First-principles data

* Al$_3$Ga$_3$AsP$_5$ (P1, no. 1): PBE+D3+SOC direction-averaged hole mass m$_h$ (harmonic mean) 0.260 mₑ
* Mn$_2$K$_2$RbF$_7$ (I4/mmm, no. 139), (001) biaxial strain, ε = +1%: PBE0 (remark: not the ground state) magnetic moment per atom 0.83 Bohr magnetons per atom
* CuMnP (P4/nmm): MACE-MPA-0 (machine-learned potential) ΔE$_f$ -0.22 eV atom⁻¹
* Zn$_2$CdSTe$_2$ (Cm, no. 8): LDA ΔE$_f$ -0.51 eV atom⁻¹